First-principles data

cubic MgTiRuIr (#216), (111)-plane biaxial strain: -2% by PET-MAD-S 1.6 (machine-learned potential) → energy relative to the unstrained cell 11.25 meV/atom, mean in-plane stress, positive in tension -6.354 GPa
orthorhombic ZnGeN₂, (001)-plane biaxial strain: +1.5% by r²SCAN → energy relative to the unstrained cell 6.360 meV/atom, mean in-plane stress, positive in tension 5.836 GPa
wurtzite ZnTe (P63mc), +1.5% biaxial strain in the (10-10) plane, other dimensions held by r²SCAN → energy relative to the unstrained cell 4.588 meV/atom, mean in-plane stress, positive in tension 1.657 GPa
tetragonal BaAgSeF (#129), uniaxially strained by +3% along [100], zero transverse strain by PET-OMAD-S+D3(BJ) (machine-learned potential) → energy relative to the unstrained cell 5.916 meV/atom, uniaxial stress, positive in tension 2.977 GPa
MgY3N (Pm-3m), +1.5% biaxial strain in the (001) plane by optB86b-vdW → energy relative to the unstrained cell 4.150 meV/atom, mean in-plane stress, positive in tension 1.881 GPa
Mg3ZnO4 (P-6m2), +0.75% biaxial strain in the (0001) plane by r²SCAN → energy relative to the unstrained cell 0.926 meV/atom, mean in-plane stress, positive in tension 1.931 GPa
monoclinic W₂SnS₃Se₃ (#8), +1.6% (001) biaxial strain, out-of-plane dimension fixed by rVV10 → energy relative to the unstrained cell 3.500 meV/atom, mean in-plane stress, positive in tension 1.493 GPa
anatase-type ZrO2 (I41/amd), -1.2% biaxial strain in the (110) plane by PET-OMat-S (machine-learned potential) → energy relative to the unstrained cell 2.299 meV/atom, mean in-plane stress, positive in tension -2.121 GPa
trigonal AgLi₂LaP₂ (#164), uniaxially strained by +3% along [0001], zero transverse strain by r²SCAN → energy relative to the unstrained cell 6.432 meV/atom, uniaxial stress, positive in tension 3.657 GPa
trigonal CdZnS₂ (#156), (0001)-plane biaxial strain: +2% by Stillinger-Weber (force field) → energy relative to the unstrained cell 8.412 meV/atom, mean in-plane stress, positive in tension 2.970 GPa
AgAuBr2Cl2 (P-1), -1.5% biaxial strain in the (001) plane by PET-MAD-S 1.6+D3(BJ) (machine-learned potential) → energy relative to the unstrained cell 0.787 meV/atom, mean in-plane stress, positive in tension -0.338 GPa
tetragonal BaCaIn₂Al₂Te₈ (#89), -3% (001) biaxial strain, out-of-plane dimension fixed by PET-MAD-S 1.6 (machine-learned potential) → energy relative to the unstrained cell 12.35 meV/atom, mean in-plane stress, positive in tension -1.981 GPa
zinc-blende SnGe, (001)-plane biaxial strain: +1.5% by GFN1-xTB (tight binding) → energy relative to the unstrained cell 2.728 meV/atom, mean in-plane stress, positive in tension 1.012 GPa
trigonal Ga₄B₂As₃Sb₃ (#156), +1.5% (0001) biaxial strain, out-of-plane dimension fixed by N12 → energy relative to the unstrained cell 4.390 meV/atom, mean in-plane stress, positive in tension 2.117 GPa
LiHgBr3 (C2/m), +1% biaxial strain in the (001) plane by r2SCAN+D3(BJ) → energy relative to the unstrained cell 0.461 meV/atom, mean in-plane stress, positive in tension 0.257 GPa
beta-Si3N4 (P63/m), -0.75% uniaxial strain along [11-20] by DFT-LDA → energy relative to the unstrained cell 0.567 meV/atom, uniaxial stress, positive in tension -2.353 GPa
triclinic LuMoO₄Cl (#2), +2% (001) biaxial strain, out-of-plane dimension fixed by optPBE-vdW → energy relative to the unstrained cell 6.886 meV/atom, mean in-plane stress, positive in tension 3.392 GPa
rhombohedral CaY₂SnO₆ (#146), (101̄0)-plane biaxial strain: +3% by MACE-MPA-0 (machine-learned potential) → energy relative to the unstrained cell 14.91 meV/atom, mean in-plane stress, positive in tension 5.448 GPa
rhombohedral Pb₄SnS₄Se (#166), +2% (0001) biaxial strain, out-of-plane dimension fixed by GGA-PBEsol → energy relative to the unstrained cell 7.981 meV/atom, mean in-plane stress, positive in tension 2.381 GPa
ScInS3 (P21/m), -0.75% uniaxial strain along [010] by rVV10 → energy relative to the unstrained cell 0.342 meV/atom, uniaxial stress, positive in tension -0.584 GPa
Sn2O3 (C2/m), +2% biaxial strain in the (001) plane by rVV10 → energy relative to the unstrained cell 4.338 meV/atom, mean in-plane stress, positive in tension 2.088 GPa
orthorhombic TiSi₃C₄ (#38), (001)-plane biaxial strain: -2% by r²SCAN → energy relative to the unstrained cell 10.41 meV/atom, mean in-plane stress, positive in tension -7.638 GPa
MgMoN2 (P63/mmc), +1.6% biaxial strain in the (11-20) plane by r²SCAN → energy relative to the unstrained cell 8.605 meV/atom, mean in-plane stress, positive in tension 8.965 GPa
SrAlGaB2O7 (R3), -1.5% biaxial strain in the (0001) plane by r²SCAN → energy relative to the unstrained cell 3.618 meV/atom, mean in-plane stress, positive in tension -2.708 GPa